Simulation summary

Calculations on tetragonal Ru3WSi2 (#123) with HSE (remark: doubtful: it includes the strain energy of another functional's geometry) yield a formation energy of -0.60 eV/atom.
Calculations on rhombohedral SnHfS2 (#166) with SOGGA yield a formation energy of -1.15 eV/atom.
With OFR2, we obtain for rhombohedral Ge3Si (#160) (remark: doubtful: it includes the strain energy of another functional's geometry) a formation energy of 0.01 eV/atom.
Calculations on hexagonal MoW2TaP4 (#187) with PBEsol+SOC (remark: doubtful: it includes the strain energy of another functional's geometry) yield a formation energy of -0.67 eV/atom.